First-principles data

Compound  Case  Method  Remark  Result
CH2NCH(ads) → CH2NC(ads) + H(ads) on NiSi(111) with mixed Ni/Si termination  -  optB88-vdW//rev-vdW-DF2  the same calculation in rev-vdW-DF2 missed its lab check  forward barrier Ea,fwd, referenced to the adsorbed reactant 1.16 eV
decomposition of adsorbed SiH3OC(CH3)(CHC(CH3)(O)) to adsorbed SiH2OC(CH3)(CHC(CH3)(O)) and an adsorbed hydrogen atom on the silicon-terminated (011) surface of IrSi (indexed with b < a < c)  -  r2SCAN+rVV10//rev-vdW-DF2  the same calculation in rev-vdW-DF2 missed its lab check; a lower, chelated state may have been missed; the saddle has no imaginary mode on a rigid slab; it probably has a faster way to split; the saddle is mainly another motion than the bond's breaking; the top lies below the separated reactants or products  forward barrier Ea,fwd, referenced to the adsorbed reactant -0.01 eV
the reaction AlHCl2* → AlHCl* + Cl* on Al-terminated Al3Ti(110)  -  optB88-vdW//rev-vdW-DF2  the same calculation in rev-vdW-DF2 missed its lab check  forward barrier Ea,fwd, referenced to the adsorbed reactant 0.33 eV; transition-state energy relative to the gas-phase reactant -1.58 eV
splitting of surface-bound AlH(N(CH3)2) into surface-bound AlH and N(CH3)2 fragments on the Al-terminated (110) face of Al3Ta  -  optB88-vdW//rev-vdW-DF2  the same calculation in rev-vdW-DF2 missed its lab check  forward barrier Ea,fwd, referenced to the adsorbed reactant 1.00 eV
CCCC_ad → 2 C2_ad on Co/Si-terminated CoSi(100)  -  r2SCAN+rVV10//rev-vdW-DF2  the same calculation in rev-vdW-DF2 missed its lab check; the slab's lower magnetic state isn't used  forward barrier Ea,fwd, referenced to the adsorbed reactant 0.76 eV
the reaction CH2C(O)CHC(CH2)O* → CH2C(O)CHC(CH)O* + H* on Rh(111)  -  r2SCAN+rVV10//rev-vdW-DF2  the same calculation in rev-vdW-DF2 missed its lab check; the slab's lower magnetic state isn't used  forward barrier Ea,fwd, referenced to the adsorbed reactant 1.24 eV
SiH3N(CH3)2_ad → SiH2N(CH3)2_ad + H_ad on PtSi (011) (Si-terminated, axes b < a < c)  -  rev-vdW-DF2  this method missed its lab check; DFT didn't follow the whole path  forward barrier Ea,fwd, referenced to the adsorbed reactant 0.34 eV; transition-state energy relative to the gas-phase reactant -1.05 eV
reaction Ti(CH3CH(CH3)O)2(NH2)* → Ti(CH3CH(CH3)O)2* + NH2* on N/Ti-terminated TiN(100)  -  r2SCAN+rVV10//rev-vdW-DF2  the same calculation in rev-vdW-DF2 missed its lab check  forward barrier Ea,fwd, referenced to the adsorbed reactant 1.31 eV
decomposition of adsorbed Ru(acac)2 to adsorbed Ru(CH3C(O)CHC(CH2)O)(acac) and adsorbed atomic hydrogen on Ru(10-11)  acac: acetylacetonate  optB88-vdW//rev-vdW-DF2  the same calculation in rev-vdW-DF2 missed its lab check  forward barrier Ea,fwd, referenced to the adsorbed reactant 0.16 eV
the reaction CH4* → CH3* + H* on Ru/Si-terminated CsCl-type RuSi(110)  -  RPBE//rev-vdW-DF2  -  forward barrier Ea,fwd, referenced to the adsorbed reactant 1.31 eV; transition-state energy relative to the gas-phase reactant 1.39 eV
the reaction SiHCl3* → SiCl3* + H* on Si-terminated tetragonal MoSi2(112) precovered with 12.1 O per nm²  1.24 nm² cell  RPBE//rev-vdW-DF2  the surface itself rearranges; the layer has a lower arrangement that the search missed; may include a further rebuilding of the surface; only an estimate, as no saddle converged; the reactant is unbound in this method, so this means little  forward barrier Ea,fwd, referenced to the adsorbed reactant 1.34 eV
NH3(ads) → NH2(ads) + H(ads) on Mo(110) at a N(CH3)2 precoverage of 2.7 nm⁻²  simulation cell of 1.12 nm² in the surface plane  rev-vdW-DF2  this method missed its lab check on clean surfaces' barriers  forward barrier Ea,fwd, referenced to the adsorbed reactant 0.56 eV; ETS − E(separately adsorbed products) 1.66 eV; transition-state energy relative to that on the clean surface, both referenced to the gas phase 0.05 eV
dissociation of adsorbed CH3CH into adsorbed CH2CH and an adsorbed H atom on Si-terminated MnP-type RhSi(011) (axes b < a < c)  -  rev-vdW-DF2  this method missed its lab check  forward barrier Ea,fwd, referenced to the adsorbed reactant 0.90 eV
cleavage of hydrogen from surface-bound CH3CH(CH3)NCCH2, with CH3C(CH3)NCCH2 and H both staying adsorbed, on CoSi2(111) terminated by silicon  -  RPBE//rev-vdW-DF2  -  forward barrier Ea,fwd, referenced to the adsorbed reactant 1.37 eV; transition-state energy relative to the gas-phase reactant 0.19 eV
the reaction CoCp2* → Co(cyclo[CCHCHCHCH])(Cp)* + H* on Al/Co-terminated CoAl(110)  -  optB88-vdW//rev-vdW-DF2  the same calculation in rev-vdW-DF2 missed its lab check; the program warned about an electronic state  forward barrier Ea,fwd, referenced to the adsorbed reactant 0.09 eV
reaction Ni(CH2CHCH2)(Cp)* → Ni(CH2CHCH2)* + (Cp)* on Ni-terminated δ-Ni2Si(100) (axes b < a < c)  -  r2SCAN+rVV10//rev-vdW-DF2  the same calculation in rev-vdW-DF2 missed its lab check; the saddle has no imaginary mode on a rigid slab  forward barrier Ea,fwd, referenced to the adsorbed reactant 0.26 eV; transition-state energy relative to the gas-phase reactant -3.30 eV
the reaction CH3CHCH2N(CH3)CH3* → CH3CHCH2* + N(CH3)2* on Al-terminated θ-CuAl2(001)  -  RPBE//rev-vdW-DF2  -  forward barrier Ea,fwd, referenced to the adsorbed reactant 1.00 eV
surface reaction CNH* → CN* + H* on the Al-terminated γ-TiAl(110) surface  -  optB88-vdW//rev-vdW-DF2  the same calculation in rev-vdW-DF2 missed its lab check  forward barrier Ea,fwd, referenced to the adsorbed reactant 1.00 eV
the reaction SiO* → O* + Si* on Si-terminated C54-TiSi2(111)  -  r2SCAN+rVV10//rev-vdW-DF2  the same calculation in rev-vdW-DF2 missed its lab check  forward barrier Ea,fwd, referenced to the adsorbed reactant 0.41 eV; transition-state energy relative to the gas-phase reactant -2.14 eV
CH3CHCH* → CH3CCH* + H* on Cu(111)  -  r2SCAN+rVV10//rev-vdW-DF2  the same calculation in rev-vdW-DF2 missed its lab check  forward barrier Ea,fwd, referenced to the adsorbed reactant 0.77 eV
cleavage of hydrogen from surface-bound SiH2I, with SiHI and H both staying adsorbed, on TaSi2(10-12) terminated by silicon  -  RPBE//rev-vdW-DF2  -  forward barrier Ea,fwd, referenced to the adsorbed reactant 0.24 eV
surface reaction Ta(CH3O)3(NH3)(ads) → Ta(CH3OH)(CH3O)2(NH2)(ads) on N-terminated ε-TaN(10-11)  -  RPBE//rev-vdW-DF2  the barrier may be too low, as DFT didn't follow the whole path  forward barrier Ea,fwd, referenced to the adsorbed reactant 0.95 eV
reaction Ru(dmbd)(CO)2* → Ru(CO)2* + dmbd* on Al-terminated RuAl(100)  dmbd: 2,3-dimethylbutadiene  rev-vdW-DF2  this method missed its lab check; the saddle is mainly another motion than the bond's breaking  forward barrier Ea,fwd, referenced to the adsorbed reactant 0.78 eV
cleavage of bromine from surface-bound MoOBr4, with MoOBr3 and Br both staying adsorbed, on Mo3Si(110) terminated by silicon  -  r2SCAN+rVV10//rev-vdW-DF2  the same calculation in rev-vdW-DF2 missed its lab check  forward barrier Ea,fwd, referenced to the adsorbed reactant 0.10 eV; transition-state energy relative to the gas-phase reactant -3.91 eV